DFT results

1. RbPrTe4 in P4/nbm, (113) surface: r2SCAN specific surface energy 0.36 J m⁻²
2. Be15Ge16SbP32 in P-4: HSE06 heat of formation -0.27 eV/atom
3. Y2Sc6O in I4/mmm: r2SCAN density 3.59 g cm⁻³, E_hull (compound itself excluded from the hull) 112 meV/atom, cohesive energy 4.52 eV/atom, DOS(EF) 1.21 per eV per atom
4. Bi25GaO39 in P1: r2SCAN heat of formation -1.31 eV/atom
5. Lu2Re3Si5 in P4/mnc: r2SCAN modulus of rigidity 94 GPa, Young's modulus (Y) 240 GPa
6. Mg2MoO4 in P4122: r2SCAN+U heat of formation -2.59 eV/atom
7. FeCu3Si8P12 in P1: r2SCAN maximum local magnetic moment 2.32 μ_B, spontaneous magnetization 0.00 T, energy of the lowest non-ferromagnetic order relative to the ferromagnetic state -8 meV per magnetic atom
8. Ga24OsB7N32 in P1: HSE06 calculated bandgap 2.13 eV
9. LuCuO2 in R-3m: r2SCAN compression modulus 136 GPa
10. Al7Ti8SbN16 in P-1: r2SCAN net magnetic moment μ 0.00 μB/atom
11. AgHg2AlS4 in I-42m, V_{Al}: r2SCAN, against HSE06's band edges donor energy level below the bottom of the conduction band 0.59 eV, acceptor level position above Ev 0.97 eV, depth of the deepest CTL from the closest band edge 0.75 eV
12. zinc-blende InP in F-43m: r2SCAN clamped-ion permittivity ε∞ computed with the r2SCAN functional 9.73 [expt.: electronic permittivity = 9.55 (zincblende)]
13. In3AsSe6 in P-1, V_{Se}×, Se-rich: HSE06+D3 formation energy 1.68 eV
14. SiCCl3F3 in P21/c: r2SCAN+rVV10 self-trapping energy of the hole polaron 0.593 eV, energy of the self-trapped hole level above the valence band maximum 1.55 eV
15. ordered W0.25Mo0.75Se2 in P-6m2, Ta_{W}: a hydrogen-like model (on r2SCAN+rVV10's band mass) (remark: a hydrogen-like estimate) acceptor level position above Ev 0.09 eV, depth of the deepest CTL from the closest band edge 0.09 eV
16. PtZnSb in F-43m: r2SCAN modulus of rigidity 25 GPa, Young's modulus (Y) 70 GPa